Simulation summary

MgBeO2 in P3m1 / PBEsol / lattice parameter a 3.006 Å / lattice parameter c 4.817 Å / density 2.877 g cm⁻³ / mean NN distance 1.718 Å / shortest interatomic contact 1.588 Å
SnSi9 in Cm / r2SCAN / lattice parameter a 6.795 Å / unit-cell edge length b 3.923 Å / lattice parameter c 16.23 Å
GeSi11 in P3m1, Al at the Si position (Al_Si) (site 3 of 11), 1 in 44 / PBEsol / lattice parameter a 3.847 Å / lattice parameter c 19.13 Å / ⟨d_NN⟩ (dopant site, 4-fold coordination) 2.422 Å / volumetric strain based on volume per atom 0.477 %
Ti6CN5 in P2/m, P at the N position (P_N) (site 3 of 3), 10% P / PBEsol / lattice parameter a 5.252 Å / unit-cell edge length b 3.034 Å / lattice parameter c 7.414 Å / ⟨d_NN⟩ (dopant site, 6-fold coordination) 2.293 Å / volumetric strain based on volume per atom 4.873 %